First-principles data

CsAgMgTe2 (I-4m2) by PBEsol+D3 → calculated VBM–CBM gap 1.75 eV